First-principles data

compound	space group	case	theory	remark	result
Hf₂CoAl₄	Cm	-	PBEsol	-	density of states within about 0.2 eV of the Fermi energy 0.641 states/eV per atom
Ti₂HfVN₄	R3m	-	LDA	-	density of states within about 0.2 eV of the Fermi energy 0.502 states/eV per atom
Co3N	P6322	-0.5% biaxial strain in the (11-20) plane	HSE06	-	density of states within about 0.2 eV of the Fermi energy 0.096 states/eV per atom; spin polarisation of the electronic states near the Fermi level 31.11 %; maximum spin magnetic moment on a single atom 1.473 μB
NiCu₆	C2/m	-1.5% [010] uniaxial strain	PBEsol	-	density of states within about 0.2 eV of the Fermi energy 0.429 states/eV per atom; E_strained − E_unstrained 1.359 meV atom⁻¹; uniaxial stress σ (positive in tension) -2.858 GPa
ordered SnS₀.₅Se₁.₅	P3m1	in the unit cell of Mo₂SSe₃	rev-vdW-DF2	-	density of states within about 0.2 eV of the Fermi energy 0.550 states/eV per atom
VCu	P4/mmm	on the lattice of VNi	LDA	-	density of states within about 0.2 eV of the Fermi energy 1.056 states/eV per atom; average electron speed at the Fermi level 4.070 10⁵ m/s
ZrRhAl₅	P4/mmm	-	rSCAN	-	density of states within about 0.2 eV of the Fermi energy 0.294 states/eV per atom
LaCoPtSi₂	P4/nmm	-	BLYP	-	density of states within about 0.2 eV of the Fermi energy 0.541 states/eV per atom; spin polarisation of the electronic states near the Fermi level 8.64 %; maximum spin magnetic moment on a single atom 0.533 μB
BaNpO₃	Pm3̄m	-	HSE06	doubtful	density of states within about 0.2 eV of the Fermi energy 0.594 states/eV per atom; spin polarisation of the electronic states near the Fermi level 100 %
PbHg₄S₅	I4/mmm	under an applied pressure of 2 GPa	GAM	-	density of states within about 0.2 eV of the Fermi energy 0.247 states/eV per atom
Mg₂ScTiIr₂Zn₂	P4̄m2	in the unit cell of Mg₂TiVIr₂Zn₂	SOGGA	-	density of states within about 0.2 eV of the Fermi energy 0.605 states/eV per atom
Sc4ZrNi5	P4/mmm	-	PBEsol	-	density of states within about 0.2 eV of the Fermi energy 0.808 states/eV per atom
W₂TiSiC₄	P3m1	-	HSE06	-	density of states within about 0.2 eV of the Fermi energy 0.359 states/eV per atom
Rh₂Cu₃	R3̄m	-	AM05	-	density of states within about 0.2 eV of the Fermi energy 0.842 states/eV per atom
MoCr3	Cmcm	-	LDA	-	density of states within about 0.2 eV of the Fermi energy 0.768 states/eV per atom
Hf₃TiCr₂Si₄	Amm2	-1% [100] uniaxial strain	r²SCAN	-	density of states within about 0.2 eV of the Fermi energy 0.433 states/eV per atom; E_strained − E_unstrained 0.966 meV atom⁻¹; uniaxial stress σ (positive in tension) -2.038 GPa
TaNb3AsP3	Cm	-3% biaxial strain in the (001) plane	PBEsol	-	density of states within about 0.2 eV of the Fermi energy 0.137 states/eV per atom; E_strained − E_unstrained 29.98 meV atom⁻¹; ⟨σ∥⟩ (tension positive) -10.23 GPa
CsCl-type RuGa	-	(001)-plane biaxial strain: +1.5%	GW (G₀W₀@PBEsol)	-	density of states within about 0.2 eV of the Fermi energy 0.870 states/eV per atom; average electron speed at the Fermi level 5.123 10⁵ m/s
V₅Ir₄Pd	P4/mmm	-	optPBE-vdW	-	density of states within about 0.2 eV of the Fermi energy 1.140 states/eV per atom
Al₃NbMo₄	P4/mmm	-	LDA	-	density of states within about 0.2 eV of the Fermi energy 0.650 states/eV per atom
MgZr₂Mo	P4/mmm	-	r²SCAN	-	density of states within about 0.2 eV of the Fermi energy 0.896 states/eV per atom; average electron speed at the Fermi level 3.354 10⁵ m/s
ZrW₂AlC₄	C2/m	-	LAK	-	density of states within about 0.2 eV of the Fermi energy 0.286 states/eV per atom
Zr3PdNiCuAl3	P-6	+1.5% biaxial strain in the (11-20) plane	PBEsol	-	density of states within about 0.2 eV of the Fermi energy 0.629 states/eV per atom; E_strained − E_unstrained 4.984 meV atom⁻¹; ⟨σ∥⟩ (tension positive) 3.050 GPa
CaYSe₂	R3̄m	(0001)-plane biaxial strain: +4.5%	LAK	-	density of states within about 0.2 eV of the Fermi energy 0.461 states/eV per atom; average electron speed at the Fermi level 5.276 10⁵ m/s; E_strained − E_unstrained 33.96 meV atom⁻¹; ⟨σ∥⟩ (tension positive) 4.342 GPa
Sr₂In₂Bi	Cmmm	-	AM05	-	density of states within about 0.2 eV of the Fermi energy 0.479 states/eV per atom
Cs₂VCl₅Br	I4mm	-	PBEsol	doubtful: the average over energy may be far from the value at the Fermi level itself, and can even change the other way	density of states within about 0.2 eV of the Fermi energy 0.818 states/eV per atom
La₆Co₂Pt	P3̄1m	in the unit cell of La₆Co₂Ni	r²SCAN	-	density of states within about 0.2 eV of the Fermi energy 0.950 states/eV per atom; Hill shear modulus 7.59 GPa; modulus of elasticity (Hill average) 20.62 GPa; stiffness matrix element C11 49.04 GPa; stiffness matrix element C12 20.00 GPa; stiffness matrix element C13 13.48 GPa
MnCo4Ni	P2/m	-	r²SCAN	-	density of states within about 0.2 eV of the Fermi energy 0.644 states/eV per atom; spin polarisation of the electronic states near the Fermi level -54.68 %; maximum spin magnetic moment on a single atom 3.567 μB
In₄NPBi₂	P3m1	-	TASK	-	density of states within about 0.2 eV of the Fermi energy 0.354 states/eV per atom
Pd₂Si	Fm3̄m	-	PBEsol	-	density of states within about 0.2 eV of the Fermi energy 0.585 states/eV per atom; average electron speed at the Fermi level 5.586 10⁵ m/s
Ag₄Pt₃	Imm2	-	r²SCAN	-	density of states within about 0.2 eV of the Fermi energy 0.529 states/eV per atom
SiC	P4̄m2	(001)-plane biaxial strain: -0.5%	HSE06	-	density of states within about 0.2 eV of the Fermi energy 0.166 states/eV per atom